Within DFT-r2SCAN, a Mg(Ag) center (site 3 of 4) in intermetallic Pt3Ag2 (P1) (1 out of 12) is found to have an average DOS within approximately ±0.4 eV of the Fermi level of 0.737 states/eV per atom. A F(O) center (4-fold site) in fergusonite TaGdO4 (C2/c) (x_F = 12.5%) was studied in DFT-HSE06, where its calculated largest spacing between adjacent energy levels near the Fermi level equals 4.470 eV, its calculated electronic gap between occupied and empty levels equals 0.964 eV and its largest on-site spin moment equals 6.924 μB. the intermetallic CaNiAl(010) surface (Pbcm) (t_film = 7.5 Å) was studied in DFT-r2SCAN, where its WF equals 2.95 eV. Within r2SCAN+D3(BJ), a Ge(Ga) center in gallium vanadium oxide (GaVO4) (Cmcm) (1 out of 6) is found to have an energy of substitution of 2.13 eV. The (010) surface of Ge3Si (Pmm2) (13.0 Å film, hydrogen-capped) was studied in DFT-PBEsol, where its ionisation energy equals 4.22 eV. Within DFT-r2SCAN, a C(i)^{0} center in zirconium niobium chromium carbide (ZrNb4CrC6) (P2/m) (24-atom supercell, elemental reference states) (remark: not the ground state) is found to have a formation energy E_f of 3.06 eV. A Bi(S) center in chalcopyrite InAgS2 (1 out of 16) was studied in DFT-PBEsol, where its total spin magnetic moment of the cell equals 0.930 μB and its largest on-site spin moment equals 0.242 μB. The (110) surface of Cs2LuAgF6 (Fm-3m) (9.7 Å film) was studied in DFT-r2SCAN, where its calculated E_g (direct) equals 2.939 eV. Within PBEsol+DMFT, hafnium manganese arsenide (Hf6MnAs2) (P-62m) is found to have a maximum long-time d-shell magnetic moment in the paramagnetic phase of 0.812 μB and a maximum instantaneous local moment of a d shell of 2.114 μB. Within DFT-r2SCAN, a Si(As) center (site 2 of 3) in gallium aluminum arsenide (Ga2AlAs3) (C2) (1 out of 24) is found to have an a of 12.68 angstrom, a lattice constant b of 5.678 angstrom, a lattice parameter c of 8.000 angstrom, an average distance from the impurity site to the 4 nearest atoms of 2.395 angstrom and a change in cell volume per atom of -0.054 %. Within DFT-r2SCAN, SnGe3O8 (Pmmm) is found to have an a of 2.957 angstrom, a lattice constant b of 6.354 angstrom and a lattice parameter c of 6.403 angstrom. Al3AgAsPTe2 (I212121) was studied in DFT-HSE06, where its average electron effective mass equals 0.38 m_e. Within DFT-HSE06, GaInBP3 (Cm) is found to have a cell volume per atom of 18.5 Å³/atom. Within r2SCAN+SOC, Nb4PtRh11 (I4/mmm) (remark: doubtful: the average over energy may be far from the value at the Fermi level itself, and can even change the other way) is found to have an average DOS within approximately ±0.4 eV of the Fermi level of 0.575 states/eV per atom. the AlInBP3(11-20) surface (P3m1) (t_film = 9.3 Å) was studied in DFT-PBEsol, where its E_vac − E_CBM equals 4.54 eV. intermetallic Ir3Rh3Pt2Al8 (Fmm2) was studied in DFT-PBEsol, where its formation enthalpy equals -0.98 eV/atom. Within r2SCAN+D3(BJ), an As(Se) center (next to 3 Nb) in Mo3NbS4Se4 (P-6m2) (1 out of 16) is found to have an a of 3.262 angstrom, a lattice parameter c of 25.26 angstrom, an average distance from the impurity site to the 3 nearest atoms of 2.613 angstrom and a change in cell volume per atom of -0.270 %. strontium manganese fluoride (SrMnF6) (R-3m) was studied in SOGGA11, where its net spin moment equals 0.38 Bohr magnetons per atom. the Zn3BeSeTe3(010) surface (Cm) (t_film = 8.3 Å) was studied in DFT-HSE06, where its calculated band-gap energy equals 2.90 eV. The (110) surface of Sc3Rh2Pt (P4/mmm) (9.1 Å film) was studied in DFT-r2SCAN, where its WF equals 3.95 eV. A N(i)^{0} center in lanthanum lead sulfide (La5Pb3S) (P63/mcm) (36-atom supercell, elemental reference states) was studied in DFT (LDA) (remark: doubtful: it includes the strain energy of another functional's geometry), where its formation energy E_f equals -1.54 eV. the Hf3PTe3(010) surface (P21/m) (t_film = 9.6 Å) was studied in DFT-r2SCAN, where its γ_surf equals 1.00 J/m2. An As(O) center (site 1 of 3) in tantalum oxide (Ta2O5) (Pmmn) (x_As = 10%) was studied in DFT-r2SCAN (remark: doubtful: the moment doesn't fit the electron count, so bands are partly filled on this k-mesh), where its total spin magnetic moment of the cell equals 0.803 μB and its largest on-site spin moment equals 0.408 μB. Within r2SCAN+rVV10, Cr substituting for Bi in Bi2Al4O9 (Pbam) (1 in 4) is found to have a total spin magnetic moment of the cell of 3 μB and a largest on-site spin moment of 2.447 μB. Within PBEsol+DMFT, intermetallic Y3NiIn5 (P-62m) is found to have a maximum long-time d-shell magnetic moment in the paramagnetic phase of 0.044 μB, a maximum instantaneous local moment of a d shell of 1.005 μB and an effective mass enhancement of 1.036. An O(i)^{0} center in intermetallic RuCuZn2 (C2/m) (cell size N_atoms = 36) was studied in DFT-r2SCAN, where its largest atomic shift in the host crystal equals 0.245 angstrom. intermetallic SrLaIr2Ga2 (P-3m1) was studied in SCAN+rVV10, where its average DOS within approximately ±0.4 eV of the Fermi level equals 0.557 states/eV per atom. the intermetallic Ta4Mo(001) surface (I4/mmm) (t_film = 8.2 Å) was studied in DFT-HSE06, where its average DOS within approximately ±0.2 eV of the Fermi level equals 0.712 states/eV per atom. The (101) surface of Nb5Ga3 (I4/mcm) (9.0 Å film) was studied in BEEF-vdW (remark: doubtful: it includes the strain energy of another functional's geometry), where its γ_surf equals 2.16 J/m2. Within DFT-PBEsol, the (010) surface of Y6CSe3S2 (C2/m) (11.6 Å film) is found to have a calculated band-gap energy of 0.00 eV. Li substituting for Na in NaC (Immm) (1 in 16) was studied in r2SCAN0, where its calculated largest spacing between adjacent energy levels near the Fermi level equals 5.625 eV and its calculated electronic gap between occupied and empty levels equals 5.625 eV. Within WC, Sb substituting for Se (site 1 of 3) in Be2ZnSe3 (Cc) (1 in 18) is found to have a total spin magnetic moment of the cell of 1 μB and a largest on-site spin moment of 0.202 μB.